compound	space group	system	functional	surface energy γ [J m-2]
BaAuSeF(111)	Cmme	outermost layer a half layer of Au, subsurface Se	r²SCAN	0.5
ZnPtAsO6(0001)	P-31c	outermost layer a half layer of Zn, subsurface 3 O	r²SCAN	0.5
BaHfTe3(001)	Pnma	outermost layer Te, subsurface Ba	r2SCAN+rVV10	0.5
Au4Ga3(101)	I4/mmm	outermost layer a half layer of Ga, subsurface Au	r²SCAN	0.7
BaVO3	Pm-3m	(110) surface, ending in half a plane of O over BaVO	r²SCAN	0.9
HoRh2Ge2(101)	I4/mmm	outermost layer a half layer of Ho, subsurface Rh	r²SCAN	1.7
Mn3Fe2Si3(10-10)	P6_3/mcm	outermost layer Si, subsurface Fe	r²SCAN	2.0
Au3SnSb2	I4/mmm	(001) surface, ending in Au over Sb	r²SCAN	0.3